Simulation summary

According to r2SCAN on HSE06 geometries, the Si_Hf–Si_Hf pair in HfSiO4 (I41/amd, tetragonal) (charge -1, spin 1/2, about C1 symmetry) (remark: this charge is never the stable one) has a net spin magnetization summed over all Hf sites of 0.00 electrons, a net spin magnetization summed over all O sites of 0.37 electrons and a net spin magnetization summed over all Si sites of 0.63 electrons.

According to PBEsol on HSE06 geometries, the La_Hf–Y_Zr pair in HfZrO4 (Pc, monoclinic) (polar orthorhombic phase, Hf and Zr in alternate (001) planes, charge -1, spin 1/2, about C1 symmetry) (remark: this charge is never the stable one; the defect's images may have set the spin's place) has a net spin magnetization summed over all Hf sites of -0.02 electrons, a net spin magnetization summed over all La sites of 0.01 electrons, a net spin magnetization summed over all O sites of 1.02 electrons, a net spin magnetization summed over all Y sites of 0.00 electrons and a net spin magnetization summed over all Zr sites of -0.01 electrons.

According to DFT-HSE06, the Hf_In–Zn_In pair in c-In2O3 (charge +1, spin 1/2, on the In site with 6 O at a mean 2.19 Å and the In site with 6 O at a mean 2.19 Å, about C1 symmetry) (remark: a lower, rearranged state exists) has a net spin magnetization summed over all Hf sites of 0.00 electrons, a net spin magnetization summed over all In sites of -0.03 electrons, a net spin magnetization summed over all O sites of 1.01 electrons and a net spin magnetization summed over all Zn sites of 0.01 electrons.

According to PBEsol on HSE06 geometries, the Sc_Hf–W_Hf pair in baddeleyite-type HfO2 (charge 0, spin 1/2, about C1 symmetry) has a net spin magnetization summed over all Hf sites of 0.06 electrons, a net spin magnetization summed over all O sites of 0.25 electrons, a net spin magnetization summed over all Sc sites of 0.00 electrons and a net spin magnetization summed over all W sites of 0.69 electrons.

According to PBEsol on HSE06 geometries, the Hf_Si–Sn_Si pair in low quartz (SiO2) (charge +1, spin 1/2, about C1 symmetry) has a net spin magnetization summed over all Hf sites of -0.01 electrons, a net spin magnetization summed over all O sites of 1.02 electrons, a net spin magnetization summed over all Si sites of 0.00 electrons and a net spin magnetization summed over all Sn sites of -0.01 electrons.

According to r2SCAN on HSE06 geometries, Hf on La's site next to a vacancy of La in hexagonal La2O3 (P-3m1) (charge -3, spin 1/2, about C1 symmetry) (remark: not fully relaxed; probably depends on the cell's size) has a net spin magnetization summed over all Hf sites of 0.01 electrons, a net spin magnetization summed over all La sites of 0.53 electrons and a net spin magnetization summed over all O sites of 0.45 electrons.

At the DFT-HSE06 level, the Hf_Zr–N_O pair in monoclinic ZrO2 (P21/c, monoclinic) (charge 0, spin 1/2, on the O site with 3 Zr at a mean 2.09 Å, about C1 symmetry) (remark: this charge is never the stable one) shows a net spin magnetization summed over all Hf sites of 0.00 electrons, a net spin magnetization summed over all N sites of 0.85 electrons, a net spin magnetization summed over all O sites of 0.15 electrons and a net spin magnetization summed over all Zr sites of 0.00 electrons.